Calculated properties

gas-phase dissociative ionization e⁻ + MoOCl(NMe2) → MoCl(NMe2) + O⁺ + 2 e⁻
functional: PBE0-D3(BJ)//ωB97X-D3(BJ)
remark: not checked against measurements; a ground state's spin is unsure
thermochemical threshold at 0 K: 20.14 eV

the gas-phase dissociative ionization e⁻ + tBuOH → (CH3)2COH⁺ + CH3 + 2 e⁻, parent molecule: tert-butanol
functional: r²SCAN-D4//ωB97X-D3(BJ)
thermochemical threshold at 0 K: 9.41 eV

the gas-phase ion-pair formation e⁻ + Al(nPr)Cl → AlCl⁻ + nPr⁺ (rearranged) + e⁻
functional: CCSD(T)//ωB97X-D3(BJ)
remark: not checked against measurements
thermochemical threshold at 0 K: 8.39 eV

gas-phase dissociative ionization e⁻ + Al(iBu)Cl2 → AlCl2⁺ + iBu + 2 e⁻
functional: ωB97M-V//ωB97X-D3(BJ)
remark: not checked against measurements
thermochemical threshold at 0 K: 11.25 eV

gas-phase dissociative electron attachment e⁻ + GaH(NEtMe) → Ga(NEtMe) + H⁻
functional: B2GP-PLYP-D3(BJ)//ωB97X-D3(BJ)
remark: not checked against measurements
thermochemical threshold at 0 K: 0.73 eV

gas-phase dissociative electron attachment e⁻ + Si(NHtBu)2 → Si(NHtBu)⁻ + NHtBu
functional: r²SCAN-D4//ωB97X-D3(BJ)
remark: not checked against measurements; a ground state's spin is unsure
thermochemical threshold at 0 K: 3.48 eV

gas-phase dissociative ionization e⁻ + 2-C5F8 → CF3CCCF2CF2⁺ + F + 2 e⁻, parent molecule: octafluoro-2-pentyne
functional: ωB97M-V//ωB97X-D3(BJ)
thermochemical threshold at 0 K: 14.19 eV

the gas-phase dissociative electron attachment e⁻ + RhHF2 → RhF2 + H⁻
functional: PBE0-D3(BJ)//ωB97X-D3(BJ)
remark: not checked against measurements
thermochemical threshold at 0 K: 1.44 eV

the gas-phase ion-pair formation e⁻ + AlMe2(acac) → AlMe(acac)⁺ + CH3⁻ + e⁻, acac: acetylacetonato
functional: r²SCAN-D4//ωB97X-D3(BJ)
remark: not checked against measurements
thermochemical threshold at 0 K: 8.61 eV

gas-phase dissociative electron attachment e⁻ + PH2(NHMe) → PH2 + NHMe⁻
functional: CCSD(T)//ωB97X-D3(BJ)
remark: not checked against measurements
thermochemical threshold at 0 K: 2.59 eV

gas-phase negative ion formation via e⁻ + SiH2FBr → SiHFBr + H⁻
functional: ωB97M-V//ωB97X-D3(BJ)
remark: not checked against measurements
thermochemical threshold at 0 K: 3.19 eV

gas-phase ion-pair formation e⁻ + PH2(iPr) → PH2⁻ + iPr⁺ + e⁻
functional: B2GP-PLYP-D3(BJ)//ωB97X-D3(BJ)
remark: not checked against measurements
thermochemical threshold at 0 K: 8.97 eV

the gas-phase dissociative electron attachment e⁻ + GeCl4(NMe3) → GeCl3(NMe3) + Cl⁻
functional: ωB97M-V//ωB97X-D3(BJ)
remark: not checked against measurements
thermochemical threshold at 0 K: -0.33 eV

dissociative electron attachment to gas-phase SiOF yielding SiO⁻ + F
functional: r²SCAN-D4//ωB97X-D3(BJ)
remark: not checked against measurements
thermochemical threshold at 0 K: 3.60 eV

gas-phase dissociative electron attachment e⁻ + GaMe2(PH3) → GaMe2⁻ + PH3
functional: r²SCAN-D4//ωB97X-D3(BJ)
remark: not checked against measurements
thermochemical threshold at 0 K: -0.49 eV

gas-phase dissociative electron attachment e⁻ + SiH2(NHtBu)2 → SiH(NHtBu)2⁻ + H
functional: r²SCAN-D4//ωB97X-D3(BJ)
remark: not checked against measurements
thermochemical threshold at 0 K: 2.89 eV

ScH⁺ formation from gas-phase ScH2 (e⁻ + ScH2 → ScH⁺ + H + 2e⁻)
functional: r²SCAN-D4//ωB97X-D3(BJ)
remark: not checked against measurements
thermochemical threshold at 0 K: 9.12 eV

electron-induced heterolytic cleavage MnI3 → MnI2⁺ + I⁻ in the gas phase
functional: B2GP-PLYP-D3(BJ)//ωB97X-D3(BJ)
remark: not checked against measurements
thermochemical threshold at 0 K: 7.36 eV

gas-phase dissociative ionization e⁻ + RuCpMe(CO) → RuCpMe + CO⁺ + 2 e⁻
functional: r²SCAN-D4//ωB97X-D3(BJ)
remark: not checked against measurements
thermochemical threshold at 0 K: 16.13 eV

gas-phase dissociative ionization e⁻ + BMe(NMe2) → BMe + NMe2⁺ + 2 e⁻
functional: CCSD(T)//ωB97X-D3(BJ)
remark: not checked against measurements; a ground state's spin is unsure; the ion is taken intact, though it has a lower isomer
thermochemical threshold at 0 K: 12.99 eV

dissociative electron attachment to gas-phase SeOBr yielding SeBr⁻ + O
functional: r²SCAN-D4//ωB97X-D3(BJ)
remark: not checked against measurements
thermochemical threshold at 0 K: 1.78 eV

gas-phase reaction e + MoO(OH) → OH⁺ + MoO + 2e
functional: r²SCAN-D4//ωB97X-D3(BJ)
remark: not checked against measurements
thermochemical threshold at 0 K: 17.88 eV

dissociative electron attachment to gas-phase TiFCl3 yielding TiFCl2⁻ + Cl
functional: CCSD(T)//ωB97X-D3(BJ)
remark: not checked against measurements; some of this molecule's thresholds have a large triples correction
thermochemical threshold at 0 K: 2.28 eV

gas-phase dissociative electron attachment e⁻ + SnH2Et → SnHEt⁻ + H
functional: ωB97M-V//ωB97X-D3(BJ)
remark: not checked against measurements
thermochemical threshold at 0 K: 1.07 eV